SnPS3 (space group R-3), two-dimensional crystal, 2 layers | DFT (PBEsol) | E_vac − E_CBM 4.21 eV
wurtzite GaP (space group P63mc), neutral phosphorus self-interstitial, 36-atom cell | DFT (PBEsol) | maximum host-atom displacement Δr_max 1.241 Å
trigonal Te, (10-11) surface plane, 8.4 Å film | PBEsol+SOC | E_surf 0.33 J m⁻²
NiO8ICl (space group R3), sheet, 1 layer | PBE0 (remark: doubtful) | IP 10.46 eV
RhAl3 (space group Pm-3m) | DFT (PBEsol) | lattice parameter a 3.843 Å | mass per unit volume 5.378 g/cm³ | mean nearest-neighbour distance 2.718 Å | minimum interatomic distance 2.718 Å
LaAlO3 (space group I4/mcm) | DFT (PBEsol) (remark: doubtful: it includes the strain energy of another functional's geometry) | ΔHf -3.41 eV per atom [measured: LaAlO3 (perovskite, R-3c): formation enthalpy = -1801.6 kJ/mol (298 K)]
ordered In0.25Al0.75P0.75As0.25 (space group Cm) | DFT (PBEsol) | computed bandgap 1.21 eV
ordered Ge0.25Si0.75 (space group Imm2), (010) surface plane, 6.4 Å film, hydrogen-capped | rev-vdW-DF2 | IP 4.80 eV
ordered Ge0.5Si0.5O2 (space group I-4) | HSE06@PBE | computed bandgap 6.79 eV
NaLaS2 (space group I41/amd) | DFT (PBEsol) | computed lowest direct band-gap energy E_dir 2.341 eV
Li2Au5 (space group C2/m), (100) surface, 9.4 Å film | PBE+rVV10L (remark: doubtful: it includes the strain energy of another functional's geometry) | E_surf 0.83 J m⁻²
AlBN2 (space group Cm) | DFT (PBEsol) | maximum zone-centre phonon frequency ω_max of the modelled cell 974.7 1/cm
Ga2AlAs2Sb (space group Pmn21), (100) surface plane, 6.2 Å film | PET-OMAD-S (machine-learned potential) | E_surf 0.64 J m⁻²
BiCl3, two-dimensional crystal | optB88-vdW | IP 7.98 eV
SnSi2O6 (space group C222) | SevenNet-0 (machine-learned potential) | volume per atom 16.6 Å³/atom
ordered NaTa0.5Nb0.5O3 (space group R-3), (11-20) surface plane, 11.1 Å film | PBE0@PBE | IP 7.98 eV